Calculated properties

AuHgS [C2/m] by DFT-r2SCAN → a-axis length 6.460 Å, cell parameter along the b axis 7.012 Å, length of lattice vector c 7.312 Å, crystallographic density Dx 9.528 g/cm^3, mean distance to the closest neighbouring atom 2.363 Å
ordered Ga0.6Al0.4P0.4Sb0.6 (010) [Cm, monoclinic], 6.2 Å thick film by N12-SX → EA 4.56 eV
Ca2Pt3Zn [R-3m], neutral Pt vacancy, 24-atom cell, from the pure elements by DFT-r2SCAN → defect formation energy 2.59 eV
MoFePtNi, (100)-oriented slab, around 7 angstroms thick, outermost iron swapped out for ruthenium by DFT-r2SCAN (remark: doubtful) → magnetic moment 0.29 μ_B/atom
ordered InP0.2As0.4Sb0.4 (100) [Imm2, orthorhombic], 6.6 Å thick film by DFT (LDA) → valence band maximum below the vacuum level 4.99 eV
RuPtZnAl [F-43m, cubic] by DFT-PBEsol → elastic stiffness coefficient c44 121.6 GPa, VRH Poisson's ratio 0.291, vL (polycrystal) 5.447 km s⁻¹, transverse acoustic velocity vT in polycrystalline form 2.957 km s⁻¹, θD from elastic constants 412.9 K
Zr2TiPd4Sb4 [I-42m] by DFT-HSE06 → mixing energy relative to Zr3Pd4Sb4 and Ti3Pd4Sb4 in the I-42m structure 6.810 meV/atom
Sc2Bi2Sb2Te9, neutral antimony-on-scandium antisite (site 1 of 2) in a sheet, 30-atom simulation cell, with respect to the elemental phases by r2SCAN+rVV10+SOC (remark: doubtful: it includes the strain energy of another functional's geometry) → defect formation energy 3.32 eV
Co2PdNi [P-6m2, hexagonal], gallium substitutional on nickel, 12.5% Ga substitution by DFT-r2SCAN → density of states N(E) averaged over approximately EF ± 0.4 eV 0.891 states/eV per atom, spin polarization near the Fermi level -64.52 %, total spin magnetic moment of the cell 36.67 μB, highest spin moment of any atom 2.090 μB
SnTe3 (100) [P4/nmm, tetragonal], 4.4 Å thick film by DFT-PBEsol → surface energy σ 0.34 J/m^2
TiV3Cr8 [P-4m2, tetragonal] by DFT-r2SCAN → density of states N(E) averaged over approximately EF ± 0.4 eV 0.965 states/eV per atom, mixing energy relative to TiCr2 and VCr2 in the Fd-3m structure -5.726 meV/atom
Pt2Ni5Ga2 (100) [C2/m, monoclinic], 10.5 Å thick film by DFT-r2SCAN → calculated VBM–CBM gap 0.00 eV
Bi2Sb2Te3 (11-20) [R-3m, rhombohedral], 4.4 Å thick film by DFT-r2SCAN → mean distance to the closest neighbouring atom 2.899 Å, film thickness measured between the outermost atomic centers 2.437 Å, closest atom–atom distance 2.854 Å
SnSi3C [R3m, rhombohedral], neutral silicon monovacancy (site 1 of 6), 40-atom simulation cell, with respect to the elemental phases by DFT (LDA) (remark: doubtful: it includes the strain energy of another functional's geometry) → defect formation energy 1.77 eV
V3Ir [Fm-3m, cubic] by MACE-MPA-0 (machine-learned potential) → formation energy from the elements -0.39 eV atom⁻¹
GeBiGaTe4 [C2/m, monoclinic], nanosheet, 1L by rVV10 (remark: doubtful: the cells may differ in a second way, such as a distortion that only some of them made, so their differences needn't come from the stated change) → cleavage energy Ecl 0.43 J/m^2
ordered In0.375Ga0.125Al0.5N [Cm, monoclinic], neutral nitrogen monovacancy (site 2 of 8), 32-atom simulation cell, with respect to the elemental phases by PET-OMat-S (machine-learned potential) → defect formation energy 3.13 eV
Ti3Ir2Si3 [Cmcm] by HISS → density of states N(E) averaged over approximately EF ± 0.4 eV 0.416 states/eV per atom
K2IrCl2Br4 (001) [C2/m, monoclinic], 5.8 Å thick film by vdW-DF-cx → magnetic moment 0.08 μ_B/atom
MgRuIn2 [Cmcm, orthorhombic], iron substitutional on ruthenium, 1-in-6 replacement by DFT-PBEsol → density of states N(E) averaged over approximately EF ± 0.4 eV 0.573 states/eV per atom, spin polarization near the Fermi level -9.56 %, total spin magnetic moment of the cell 2.657 μB, highest spin moment of any atom 2.525 μB
RbAg3Se2 [C2/m, monoclinic], neutral silver-on-selenium antisite (site 1 of 2), supercell size: 36 atoms by DFT-HSE06 → calculated largest spacing between adjacent energy levels near the Fermi level 0.976 eV, calculated energy separation between the highest filled and lowest empty states 0.000 eV
Ba3Au3Ag2 [P21/m] by DFT-r2SCAN → density of states N(E) averaged over approximately EF ± 0.4 eV 0.438 states/eV per atom
InGa7Te2Se6 [P1], neutral Se vacancy (site 5 of 6), 32-atom cell by HISS → calculated largest spacing between adjacent energy levels near the Fermi level 1.278 eV, calculated energy separation between the highest filled and lowest empty states 1.278 eV
Ba6Mg2In (001) [Fmmm, orthorhombic], 9.1 Å thick film by DFT-PBEsol → calculated VBM–CBM gap 0.00 eV
Sn5Si6Ge [P1, triclinic] by DFT-PBEsol → V/N 22.5 Å^3/atom
Ba3CrN3 [P6_3/m, hexagonal], boron substitutional on nitrogen, 1-in-12 replacement by DFT-r2SCAN → energy of substitution 3.75 eV
ZrHf2S6 [P-31m] by SevenNet-0+D3(BJ) (machine-learned potential) → formation energy from the elements -1.66 eV atom⁻¹
TiCu2Ga [Fm-3m, cubic] by DFT-r2SCAN → a-axis length 5.963 Å, crystallographic density Dx 7.666 g/cm^3, mean distance to the closest neighbouring atom 2.582 Å, closest atom–atom distance 2.582 Å
V2ZnN (10-10) [P6_3/mmc, hexagonal], 9.9 Å thick film by HISS → electron work function 4.12 eV
AuCu2Sn3 [R-3, rhombohedral] by DFT-PBEsol → density of states N(E) averaged over approximately EF ± 0.4 eV 0.327 states/eV per atom
InGaAlSb3 [P2, monoclinic] by DFT-r2SCAN → a-axis length 6.290 Å, cell parameter along the b axis 6.308 Å, length of lattice vector c 9.900 Å
TiNbPdZn [P4mm] by DFT-HSE06 (remark: doubtful: it includes the strain energy of another functional's geometry) → formation energy from the elements -0.36 eV atom⁻¹